## non-crystalline In-Ga oxide of metal composition In:Ga = 2:1, O atom (bonded to 2 In and 1 Ga; 2.53 Å from the defect) at an O vacancy with one H 2.6 Å away (charge -1; as H on metal; the missing O was bonded to 3 In and 1 Ga; the metals nearest to the vacant site are In at 1.7 Å, Ga at 2.2 Å, In at 2.2 Å, Ga at 2.5 Å and Ga at 3.5 Å)
LAK on r2SCAN geometries results
remark: such values missed their lab check; a learned potential made the glass; metals trap two of the electrons, and in HSE06 such forms are almost never as stable as charge +1
NQCC C_Q for ¹⁷O: 5.22 MHz

## non-crystalline In-Ga oxide of metal composition In:Ga = 1:5, O atom (bonded to 3 In and 1 Ga; 3.71 Å from the defect) at an O vacancy with one H 2.8 Å away (charge -1; as H on metal; the missing O was bonded to 3 Ga; the metals nearest to the vacant site are Ga at 1.5 Å, Ga at 1.7 Å, Ga at 2.2 Å, Ga at 3.2 Å and Ga at 3.3 Å)
HSE06 on r2SCAN geometries results
remark: such values missed their lab check; a learned potential made the glass; metals trap two of the electrons, and in HSE06 such forms are almost never as stable as charge +1
NQCC C_Q for ¹⁷O: 3.11 MHz